DFT results

## gallium aluminum antimonide GaAl4Sb5 [No. 44], (100) surface, 6.5 Å film
r²SCAN results
average nearest-neighbour interatomic distance: 2.662 angstrom
geometric slab thickness excluding atomic radii: 4.872 angstrom
shortest interatomic distance: 2.641 angstrom

## CoNi3 intermetallic [No. 139], (100) surface, 5.2 Å film
PBEsol results
average nearest-neighbour interatomic distance: 2.411 angstrom
geometric slab thickness excluding atomic radii: 3.394 angstrom
shortest interatomic distance: 2.408 angstrom

## 1T-chromium ditelluride [No. 164], free-standing 2D crystal, 1 layer
rev-vdW-DF2 results
average nearest-neighbour interatomic distance: 2.687 angstrom
out-of-plane distance between the outermost atoms: 3.310 angstrom
a: 3.667 angstrom

## HfZrNbN3 [I4mm], (110) surface, 6.7 Å film
PBEsol results
average nearest-neighbour interatomic distance: 2.160 angstrom
geometric slab thickness excluding atomic radii: 4.688 angstrom
shortest interatomic distance: 2.013 angstrom

## MgCl2 [Pmma], sheet, 3 layers
r²SCAN+D3(BJ) results
average nearest-neighbour interatomic distance: 2.440 angstrom
out-of-plane distance between the outermost atoms: 15.70 angstrom
average spacing between neighboring layers: 6.075 angstrom

## strontium monosulfide, (001) surface slab, about 12 Å thick, with Mg for the outermost Sr
PBE results
average nearest-neighbour interatomic distance: 2.679 angstrom
out-of-plane distance between the outermost atoms: 8.778 angstrom
distance from a substituent to the closest unsubstituted atom of the slab: 2.518 angstrom

## Nb2CN [R-3m], (11-20) surface, 4.7 Å film
PBEsol results
average nearest-neighbour interatomic distance: 2.133 angstrom
geometric slab thickness excluding atomic radii: 3.167 angstrom
shortest interatomic distance: 2.072 angstrom

## tetragonal WSi2 [I4/mmm], (001) surface, 11.8 Å film
PBE results
average nearest-neighbour interatomic distance: 2.577 angstrom
geometric slab thickness excluding atomic radii: 10.36 angstrom
shortest interatomic distance: 2.550 angstrom

## iron nickel boride FeNi3B2 [No. 42], (110) surface, 5.4 Å film
PBE results
average nearest-neighbour interatomic distance: 2.029 angstrom
geometric slab thickness excluding atomic radii: 4.612 angstrom
shortest interatomic distance: 1.952 angstrom

## gallium indium oxide GaInO3 [No. 148], (10-11) surface, 8.6 Å film
PBEsol results
average nearest-neighbour interatomic distance: 1.922 angstrom
geometric slab thickness excluding atomic radii: 8.387 angstrom
shortest interatomic distance: 1.833 angstrom

## TiSiC2 [No. 186], (10-10) surface, 8.3 Å film
PBE results
average nearest-neighbour interatomic distance: 1.874 angstrom
geometric slab thickness excluding atomic radii: 7.893 angstrom
shortest interatomic distance: 1.807 angstrom

## zincblende boron monophosphide, (110) surface, 8.0 Å film
PBE results
average nearest-neighbour interatomic distance: 1.929 angstrom
geometric slab thickness excluding atomic radii: 6.719 angstrom
shortest interatomic distance: 1.899 angstrom

## Cu [Fm-3m], (111) surface, 8.4 Å film
PBE results
remark: doubtful
average nearest-neighbour interatomic distance: 2.550 angstrom

## In5P4Sb [No. 160], (11-20) surface, 4.2 Å film
PBEsol results
average nearest-neighbour interatomic distance: 2.517 angstrom
geometric slab thickness excluding atomic radii: 3.321 angstrom
shortest interatomic distance: 2.480 angstrom

## hexagonal gallium monotelluride [No. 194], free-standing 2D crystal, 1 layer
PBE+D3(BJ) results
average nearest-neighbour interatomic distance: 2.565 angstrom
out-of-plane distance between the outermost atoms: 5.021 angstrom
a: 4.073 angstrom

## B31 nickel monosilicide, (100) surface, 10.2 Å film
PBEsol results
average nearest-neighbour interatomic distance: 2.264 angstrom
geometric slab thickness excluding atomic radii: 9.272 angstrom
shortest interatomic distance: 2.224 angstrom

## SrBi3 intermetallic [No. 221], (111) surface, 5.8 Å film
PBEsol results
average nearest-neighbour interatomic distance: 3.331 angstrom
geometric slab thickness excluding atomic radii: 3.145 angstrom
shortest interatomic distance: 3.285 angstrom

## titanium tantalum silicide TiTaSi4 [No. 38], (010) surface, 5.3 Å film
PBE results
average nearest-neighbour interatomic distance: 2.496 angstrom
geometric slab thickness excluding atomic radii: 3.840 angstrom
shortest interatomic distance: 2.377 angstrom

## dibarium titanate [No. 139], (001) surface, 20.2 Å film
PBE results
average nearest-neighbour interatomic distance: 2.221 angstrom
geometric slab thickness excluding atomic radii: 17.39 angstrom
shortest interatomic distance: 1.945 angstrom

## MnAu2Al intermetallic [No. 225], (110) surface, 9.0 Å film
PBE results
average nearest-neighbour interatomic distance: 2.750 angstrom
geometric slab thickness excluding atomic radii: 6.899 angstrom
shortest interatomic distance: 2.734 angstrom

## W3Mo2 intermetallic [No. 12], (100) surface, 10.6 Å film
PBEsol results
average nearest-neighbour interatomic distance: 2.654 angstrom
geometric slab thickness excluding atomic radii: 9.493 angstrom
shortest interatomic distance: 2.590 angstrom

## germanium(II) telluride [No. 62], (001) surface, 6.4 Å film
PBE results
average nearest-neighbour interatomic distance: 2.694 angstrom
geometric slab thickness excluding atomic radii: 4.140 angstrom
shortest interatomic distance: 2.574 angstrom

## Bi4S3Te3 [No. 12], free-standing 2D crystal, 1 layer
PBE+D3(BJ) results
average nearest-neighbour interatomic distance: 2.852 angstrom
out-of-plane distance between the outermost atoms: 7.854 angstrom
a: 4.164 angstrom
lattice parameter b: 7.124 angstrom

## Ga2AlPAs2 [No. 156], (11-20) surface, 7.9 Å film
PBEsol results
average nearest-neighbour interatomic distance: 2.385 angstrom
geometric slab thickness excluding atomic radii: 6.552 angstrom
shortest interatomic distance: 2.320 angstrom